Formula	Case	Functional	Remark	Result
O monovacancy near the interface of Al2O3-capped, In-terminated InP(001)	5.8 Å into the amorphous Al2O3 from interface 1, the upper cation-terminated (001) face of InP against Al2O3, at a site bonded to 3 Al	HSE	one site in one model; this method missed its lab check	isotropic part of the 27Al hyperfine tensor at the atom with the largest spin, charge state +1 310.3 MHz
V_O + H near the interface of a-Al2O3 on a-SiO2	a-Al2O3 side of interface 2, d = 0.5 Å	HSE	one site in one model; the passivant doesn't stay bonded at the defect; this method missed its lab check	isotropic part of the 27Al hyperfine tensor at the atom with the largest spin, charge state +2 988.7 MHz